compound  symmetry  system  method  result
Al3NAs2  P-3m1  -  PET-OMAD-S (machine-learned potential)  mean atomic volume 14.5 Å³/atom
Zr2N2Te  Immm  +3% biaxial strain in the (001) plane  r2SCAN meta-GGA  photon energy at which the absorption coefficient reaches 10 μm⁻¹ 2.495 eV; optical reflectance for 589 nm light 32.94 %; optical constant n at 589 nm 3.686; optical extinction coefficient at a wavelength of 589 nm 0.163; optical constant n at 193 nm 2.087; optical extinction coefficient at a wavelength of 193 nm 1.545
Co3Pt5  Pmm2  -  r2SCAN meta-GGA  density 17.16 g cm⁻³; average distance from each atom to its closest neighbor 2.580 angstrom; cell parameter a 2.717 angstrom; lattice parameter b 4.367 angstrom; c-axis lattice parameter 9.397 angstrom; average distance from the Pt site to its 12 nearest neighbors 2.745 angstrom
Cr3Al4  I4/mmm  -0.8% biaxial strain in the (001) plane  DFT (PBEsol)  DOS within ~0.2 eV of EF 0.485 states/eV per atom; degree of spin polarisation around EF -12.77 %; largest local magnetic moment (spin contribution) 1.842 μ_B; magnetocrystalline anisotropy K per atom (K > 0 for an easy axis) 0.023 meV/atom; magnetocrystalline anisotropy constant K (K > 0 for an easy axis) 0.278 MJ/m³; element-resolved orbital moment for the most magnetic element 0.001 μ_B